a calculation of effective masses (r2SCAN on HSE06's structure, without spin-orbit coupling) run on β-gallium oxide [C2/m] finished: ⟨m_h*⟩ = 3.57 m0, DOS effective mass of electrons m_de = 0.26 m0, smallest principal value of the conduction-band effective mass tensor = 0.26 m0, heaviest principal electron mass = 0.27 m0, splitting between the lowest and next conduction bands at the conduction band minimum = 3.39 eV, density of states effective mass of holes m_dh = 8.36 m0; vs experimental value: electron mass 0.28 m_e (β, isotropic average, n-type, optical Hall effect)
r2SCAN+rVV10, averaged at 300 K run on PbSb2O6-type CaSb2O6 [P-31m] finished: ⟨m_h*⟩ = 4.50 m0
r2SCAN+rVV10, averaged at 300 K run on CrCl2 (chromium(II) chloride) [Pnnm] finished: ⟨m_h*⟩ = 11.27 m0
r2SCAN+rVV10, averaged at 300 K run on hexagonal GST124 finished: ⟨m_h*⟩ = 0.10 m0
r2SCAN+rVV10, averaged at 300 K run on In2SeS [C2/c] finished: ⟨m_h*⟩ = 0.41 m0
a calculation of effective masses (r2SCAN on HSE06's structure, without spin-orbit coupling) run on Ba2MgMoO6 [Fm-3m] finished: ⟨m_h*⟩ = 2.27 m0, DOS effective mass of electrons m_de = 2.74 m0, smallest principal value of the conduction-band effective mass tensor = 1.19 m0, heaviest principal electron mass = 1.19 m0, splitting between the lowest and next conduction bands at the conduction band minimum = 1.03 eV, density of states effective mass of holes m_dh = 7.62 m0
a calculation of effective masses (r2SCAN on HSE06's structure, without spin-orbit coupling) run on KMgSb [P4/nmm] finished: ⟨m_h*⟩ = 0.64 m0, DOS effective mass of electrons m_de = 0.42 m0, smallest principal value of the conduction-band effective mass tensor = 0.22 m0, heaviest principal electron mass = 1.66 m0, splitting between the lowest and next conduction bands at the conduction band minimum = 0.18 eV, density of states effective mass of holes m_dh = 3.62 m0
r2SCAN, averaged at 300 K run on chalcopyrite zinc germanium arsenide finished: ⟨m_h*⟩ = 0.30 m0; vs experimental value: hole mass 0.4 m_e (chalcopyrite)
r2SCAN, averaged at 300 K run on LiCu5Br6 [P3m1] finished: ⟨m_h*⟩ = 2.24 m0
r2SCAN, averaged at 300 K run on KMnSb [P4/nmm] finished: ⟨m_h*⟩ = 0.83 m0
r2SCAN+rVV10, averaged at 300 K run on LiSrAs [Pnma] finished: ⟨m_h*⟩ = 0.48 m0
r2SCAN+rVV10, averaged at 300 K run on KH2SI [Pmma] finished: ⟨m_h*⟩ = 1.88 m0
r2SCAN+rVV10, averaged at 300 K run on Ga2Se3 (gallium(III) selenide) [R3m] finished: ⟨m_h*⟩ = 0.60 m0
r2SCAN+rVV10, averaged at 300 K run on ZrSnS3 [Pnma] finished: ⟨m_h*⟩ = 0.83 m0
r2SCAN+D4, averaged at 300 K run on BiCl3 (bismuth chloride) [R-3c] finished: ⟨m_h*⟩ = 0.44 m0
PBE, averaged at 300 K run on LiGa2SbO6 [R3] finished: ⟨m_h*⟩ = 2.99 m0
a calculation of effective masses (r2SCAN on HSE06's structure, without spin-orbit coupling) run on Th2N2S [P-3m1] finished: ⟨m_h*⟩ = 0.98 m0, DOS effective mass of electrons m_de = 0.71 m0, smallest principal value of the conduction-band effective mass tensor = 0.65 m0, heaviest principal electron mass = 0.98 m0, splitting between the lowest and next conduction bands at the conduction band minimum = 1.67 eV, density of states effective mass of holes m_dh = 2.68 m0
r2SCAN, averaged at 300 K run on CdI [P-3m1] finished: ⟨m_h*⟩ = 0.67 m0
r2SCAN+D4, averaged at 300 K run on Zn3Te2I2 [P-4m2] finished: ⟨m_h*⟩ = 0.82 m0
r2SCAN, averaged at 300 K run on Ba2Cd(BO3)2 [C2/m] finished: ⟨m_h*⟩ = 1.78 m0
a calculation of effective masses (r2SCAN on HSE06+D3's structure, without spin-orbit coupling) run on YCuTe2 [P2/m] finished: ⟨m_h*⟩ = 0.39 m0, DOS effective mass of electrons m_de = 0.27 m0, smallest principal value of the conduction-band effective mass tensor = 0.18 m0, heaviest principal electron mass = 0.42 m0, splitting between the lowest and next conduction bands at the conduction band minimum = 0.69 eV, density of states effective mass of holes m_dh = 0.64 m0
r2SCAN+rVV10, averaged at 300 K run on Ba3(BO3)2 (barium orthoborate) [R-3c] finished: ⟨m_h*⟩ = 13.96 m0
r2SCAN+rVV10, averaged at 300 K run on Sn(SCN)2 (tin(II) thiocyanate) [P-1] finished: ⟨m_h*⟩ = 1.08 m0
r2SCAN, averaged at 300 K run on NaSbSe2 [Fd-3m] finished: ⟨m_h*⟩ = 1.17 m0
a calculation of effective masses (r2SCAN on HSE06's structure, without spin-orbit coupling) run on Rb2PtS [Cmcm] finished: ⟨m_h*⟩ = 1.57 m0, DOS effective mass of electrons m_de = 1.42 m0, smallest principal value of the conduction-band effective mass tensor = 0.58 m0, heaviest principal electron mass = 1.34 m0, splitting between the lowest and next conduction bands at the conduction band minimum = 0.73 eV, density of states effective mass of holes m_dh = 1.98 m0
a calculation of effective masses (r2SCAN on HSE06's structure, without spin-orbit coupling) run on BaO (barium oxide) [P63/mmc] finished: ⟨m_h*⟩ = 1.47 m0, DOS effective mass of electrons m_de = 0.43 m0, smallest principal value of the conduction-band effective mass tensor = 0.38 m0, heaviest principal electron mass = 0.581 m0, splitting between the lowest and next conduction bands at the conduction band minimum = 2.63 eV, density of states effective mass of holes m_dh = 3.607 m0; vs experimental value: BaO (phase not stated): electron mass 0.86 m_e (500 to 700 K, polaron, Hall mobility)
r2SCAN+rVV10, averaged at 300 K run on double perovskite Cs2AgAsCl6 [Fm-3m] finished: ⟨m_h*⟩ = 0.42 m0
a calculation of effective masses (r2SCAN on HSE06's structure, without spin-orbit coupling) run on CuInSi2As4 [I-4] finished: ⟨m_h*⟩ = 0.41 m0, DOS effective mass of electrons m_de = 0.32 m0, smallest principal value of the conduction-band effective mass tensor = 0.16 m0, heaviest principal electron mass = 0.24 m0, splitting between the lowest and next conduction bands at the conduction band minimum = 0.48 eV, density of states effective mass of holes m_dh = 0.51 m0
a calculation of effective masses (r2SCAN on HSE06+D3's structure, without spin-orbit coupling) run on InGaTe2 [R3m] finished: ⟨m_h*⟩ = 0.21 m0, DOS effective mass of electrons m_de = 1.15 m0, smallest principal value of the conduction-band effective mass tensor = 0.27 m0, heaviest principal electron mass = 0.51 m0, splitting between the lowest and next conduction bands at the conduction band minimum = 0.56 eV, density of states effective mass of holes m_dh = 0.36 m0
r2SCAN, averaged at 300 K run on CdGeP2 (cadmium germanium phosphide) [Pna21] finished: ⟨m_h*⟩ = 0.41 m0
r2SCAN+D4, averaged at 300 K run on GaBr3 (gallium tribromide) [P63/mmc] finished: ⟨m_h*⟩ = 1.10 m0
a calculation of effective masses (r2SCAN on HSE06's structure, without spin-orbit coupling) run on Rb2RhInH6 [Fm-3m] finished: ⟨m_h*⟩ = 0.18 m0, DOS effective mass of electrons m_de = 5.33 m0, smallest principal value of the conduction-band effective mass tensor = 0.36 m0, heaviest principal electron mass = 0.36 m0, splitting between the lowest and next conduction bands at the conduction band minimum = 0.80 eV, density of states effective mass of holes m_dh = 0.53 m0